Simulation summary

Q: What does LDA give for δ′-niobium nitride [P63/mmc] (+0.5% equibiaxial strain in (11-20))?
A: The density of states within about 0.2 eV of the Fermi level is 0.201 states/eV per atom, the mean Fermi velocity is 4.804 10⁵ m/s, the energy relative to the unstrained cell is 0.974 meV/atom and the mean in-plane stress, positive in tension is 3.603 GPa.

Q: What does PBEsol give for AlB2-type ZrB2 [P6/mmm] (remark: without LO-TO splitting)?
A: The highest zone-center phonon is 786 cm-1.